Simulation summary

Formula & Case & Functional & Remark & Result \\
\hline
cyclo[C(CH$_2$)CCCCHCH] surface species on ruthenium (10-15) & - & r²SCAN+rVV10//rev-vdW-DF2 & the same calculation in rev-vdW-DF2 missed its lab check & energy of formation from CH$_4$(g) and H$_2$(g) 7.30 eV \\
Au on Zr(0001) in pseudomorphic registry & 2 monolayers & r²SCAN+rVV10 & the slab's magnetism may be an artefact & work function 5.07 eV; shortest adlayer–Zr(substrate) interatomic distance, first adlayer 2.84 angstrom; layer-resolved Hirshfeld spin moment per atom of the top layer, absolute value 0.00 Bohr magnetons; top-layer ε$_d$ relative to E$_F$ -3.31 eV \\
orthorhombic (Pca2_1) Hf$_{0.5}$Zr$_{0.5}$O$_2$(001) ferroelectric capacitor with Ti-terminated TiN(111) electrodes at zero bias & 8 cation planes thick, ordered alloy, rock-salt TiN strained to fit the film, abrupt single-domain model, polarization counted from cubic fluorite, with 1/2 O added for each outermost cation at its top interface, polarized away from the top interface & r²SCAN+rVV10 & not checked against measurements; the film became distorted at an interface & out-of-plane internal field E$_{int}$ in the film (positive if parallel to the polarization) -0.8 MV/cm \\
gaseous ZnMe(CF3) & name: methyl(trifluoromethyl)zinc & binary-encounter-Bethe (BEB) theory on Hartree-Fock orbitals with an ωB97M-V threshold & not checked against measurements & 12 eV total electron ionisation (EI) cross-section 0.159 Å²; 15 eV total electron ionisation (EI) cross-section 0.581 Å²; 20 eV total electron ionisation (EI) cross-section 1.96 Å²; 30 eV total electron ionisation (EI) cross-section 4.84 Å²; 50 eV total electron ionisation (EI) cross-section 7.94 Å²; 70 eV total electron ionisation (EI) cross-section 9.15 Å² \\
nitrogen incorporated in place of oxygen in an amorphous oxide of In, Ga and Zn in the atomic ratio 10:1:1 & at an O site originally bonded to Ga at 1.84 Å, In at 2.04 Å, In at 2.14 Å & HSE06 (relaxed in HSE06) & a learned potential made the glass; not checked against measurements, and a related check on crystals missed; one site in one model & effective U of the defect -0.19 eV \\
half-monolayer (2×1) phase of O in triply coordinated sites on Mo(110) & C atom (bonded to 2 H, N and C) of intact adsorbed BuNH2, coverage 0.89 per nm² & RPBE ΔSCF on r²SCAN+rVV10 geometries & its lab check passed, but had no case like this & C 1s core-level binding energy (CLBE, Fermi-level reference, aligned to one measured peak) 285.90 eV \\
amorphous Si$_3$N$_4$ with 4.3×10¹⁴ cm⁻² NH$_2$ and 4.3×10¹⁴ cm⁻² NH & reaction N-H* + Ta(NtBu)(NMe2)3 → N-Ta(NtBu)(NMe2)2* + HNMe2 (Ta(NtBu)(NMe2)3 = (tert-butylimido)tris(dimethylamido)tantalum), 1.16 nm² cell & optB88-vdW//r²SCAN+rVV10 & r2SCAN+rVV10 missed its lab check on barriers; crowded by its periodic images; its edge-sharing tetrahedra may be unusually reactive; one patch of a glass that a learned potential made; the slab has a lower form & ΔE‡ (from the adsorbed state) 0.57 eV; ΔE‡ relative to the separated reactants -0.78 eV \\
[Hf(HO$_2$)$_2$(OH)$_2$(H$_2$O)$_2$] species in an aqueous medium & pentagonal bipyramidal, singlet, ligand bound by 2 O and 1 OH, protonated at O and coordinated O; ligand, in any protonation state: peroxide & B3LYP-D4/C-PCM with 12 explicit outer waters & - & mean hafnium–ligand oxygen bond length 2.090 angstrom; mean bond length from Hf to the ligand's OH 2.296 Å; average Hf–O(hydroxide) bond length 2.066 angstrom; average Hf–OH₂ bond length 2.296 angstrom; total number of HBs donated to the outer solvating waters 7; number of H-bonds accepted by the solute from the outer waters 5 \\
dissociation of adsorbed NO into adsorbed N and O on Si-terminated tetragonal WSi$_2$(112) & - & harmonic transition-state theory on RPBE//rev-vdW-DF2 & the surface itself rearranges & 200 °C forward rate constant, log10(k/s⁻¹) 11.5; 300 °C forward rate constant, log10(k/s⁻¹) 11.8; 400 °C forward rate constant, log10(k/s⁻¹) 12.0; log10 k$_b$ (s⁻¹ per site, unit coverages) at 300 °C -10.3 \\
an extra Cu atom in hydrogenated amorphous silicon carbide (SiC:H) with 42% H & charge 0, mean over cells & PBEsol on r²SCAN geometries & not checked against measurements; the glass is a bond-switching model & barrier to diffuse 10 Å from its lowest-energy site 1.67 eV \\
gas-phase dissociation pyrrolidine → NC4H8 + H & - & B2GP-PLYP-D3(BJ)//ωB97X-D3(BJ) & not checked against measurements & 0 K bond dissociation energy 3.76 eV \\
Gd,Sc-codoped polar orthorhombic (Pca2_1) HfO$_2$ with Gd on 6.25% and Sc on 6.25% of the cation sites and compensating vacancies on 3.12% of the O sites & stress-free, one quasi-random Hf28Gd2Sc2O62 cell, uniform polarization reversal with oxygen crossing the cation planes, through Pbcm & LDA & the same calculation in r2SCAN+rVV10 missed its lab check; real films switch at far lower fields & intrinsic coercive field for forward switching, from the steepest slope of the energy path 20.2 MV/cm; intrinsic coercive field for backward switching, from the steepest slope of the energy path 22.0 MV/cm \\
loss of H⁺ from the neutral complex [Ta(C$_2$H$_3$O$_2$)(OH)$_4$(H$_2$O)] to give [Ta(C$_2$H$_3$O$_2$)(OH)$_5$]⁻ in water & ligand, in any protonation state: acetate & DLPNO-CCSD(T)/CBS//B3LYP-D4 plus ωB97M-V/SMD solvation with no outer waters and a literature proton hydration energy & the same calculation in ωB97M-V/SMD missed its lab check; the method's mean absolute error on like measurements is 4.4 log units & pKa value at 25 °C 6.4 \\
oxygen–cadmium neutral-atom pair in isolation & lowest electronic state found, spin-unrestricted & scalar-relativistic r²SCAN & - & ⟨S²⟩ value at R = 1.1 Å 0.00; ⟨S²⟩ value at R = 1.2 Å 0.00; ⟨S²⟩ value at R = 1.3 Å 0.00; ⟨S²⟩ value at R = 1.4 Å 0.00; ⟨S²⟩ value at R = 1.5 Å 0.00; ⟨S²⟩ value at R = 1.6 Å 0.00 \\
H_i near the Si$_3$N$_4$/GaN interfaces (polar faces of GaN) & 5.4 Å into the GaN from interface 2, the N face, (000-1), of GaN against Si3N4, bonded to 1 Ga + 1 N at charge +1, bonded to 3 Ga at charge -1 & HSE06 & one site in one model; the H stays a proton, with its electrons on the stack's own atoms; this method missed its lab check & isotropic 69Ga hyperfine parameter at the most spin-polarized atom in charge state 0 1833.4 MHz \\
aqueous reaction with reactants HF and SiH$_2$(OH)(SiH$_2$PH$_2$) and products SiH$_2$F(OH) and SiH$_3$(PH$_2$) & undissociated molecules at 1 mol/L in pure water, no explicit solvent & r²SCAN-D4/SMD//B3LYP-D4 & checked against only a few measurements; the continuum hydrates HF too weakly & reaction free energy at 25 °C -142.8 kJ mol⁻¹ \\